Computed values

In2GaAl2P3Sb2 (space group No. 5) was studied in SevenNet-0+D3(BJ) (machine-learned potential), where its longitudinal acoustic velocity (polycrystalline average) equals 4.448 km s⁻¹, its transverse sound velocity vt of the polycrystalline aggregate equals 2.181 km s⁻¹ and its θD from elastic constants equals 248.1 K.